PBEsol predicts that the neutral nitrogen self-interstitial in soda niter (NaNO₃) (30-atom simulation cell) has a calculated widest gap near the Fermi level of 1.489 eV and a calculated gap between filled and empty levels of 0.790 eV.
PBE gives a (001)-oriented surface of tetragonal Au₂Mn (I4/mmm) (4.3 Å slab) a density of states within about 0.2 eV of the Fermi level of 0.417 states/eV per atom, a spin polarisation near the Fermi level of -23.68 % and a largest spin moment on one atom of 4.126 μB.
r2SCAN gives rhombohedral WTa₂N₃ (R32) (remark: doubtful: it includes the strain energy of another functional's geometry) an energy of formation of -0.98 eV/atom.
PBEsol gives silicon incorporated on the germanium sublattice (next to 4 Ce, 1 Ge, 2 Lu and 2 Mg) in orthorhombic LuCeMgGe₂ (Cmmm) (x_Si = 12.5%) a net spin moment of the cell of 1.834 μB and a largest spin moment on one atom of 0.433 μB.
vdW-DF-C09 predicts that a (112̄0)-oriented surface of hexagonal ZrHfN₂ (P6̄m2) (7.9 Å slab) has a calculated band gap of 0.00 eV.
PBE gives a free-standing 2D crystal of chromic bromide an ionization energy of 6.27 eV.
GFN1-xTB (tight binding) gives antimony incorporated on the niobium sublattice in hexagonal WNbS₂Se₂ (P6̄m2) (1 of 4 replaced) (remark: doubtful: it relaxed to a cell whose proportions differ from the given one's by over 8%) a density of states within about 0.4 eV of the Fermi level of 0.293 states/eV per atom.
PBEsol gives cubic CdMg₃F₈ (Pm3̄m) a static permittivity of 10.6.
PBE+D3(BJ) predicts that a sheet of Sb2Cl3I3 (P31m) (2 layers) (remark: doubtful) has an electron affinity of 5.17 eV.
PBE predicts that a neutral Li interstitial in GeSi2N4 (I-42d) (28-atom cell) has a calculated widest gap near the Fermi level of 2.775 eV and a calculated gap between filled and empty levels of 0.000 eV.
r2SCAN gives a sheet of SnSeTe (remark: doubtful) a work function of 5.04 eV.
RPBE predicts that a (001)-oriented surface of rock salt stannous selenide (Fm3̄m) (12.0 Å slab) has a surface energy of 0.07 J/m2.
PBEsol predicts that tetragonal GeC₃ (P4̄m2) has a lattice constant a of 2.838 Å, a lattice constant c of 4.227 Å, a density of 5.299 g/cm³, a mean distance to the nearest neighbour of 1.715 Å and a mean distance from C to its 4 nearest neighbours of 1.736 Å.
PET-OMat-S (machine-learned potential) gives monoclinic Nb₂W₅TaC₆ (Pm) an energy of formation of -0.18 eV/atom.
PBE predicts that arsenic incorporated on the germanium sublattice (site 1 of 9) in triclinic Ge₃Si (P1) (1 of 27 replaced) has a calculated widest gap near the Fermi level of 0.299 eV and a calculated gap between filled and empty levels of 0.000 eV.
vdW-DF-cx predicts that the (11-20) surface of α-MoB2 (P6/mmm) (9.1 Å film) has a density of states within about 0.2 eV of the Fermi level of 0.500 states/eV per atom.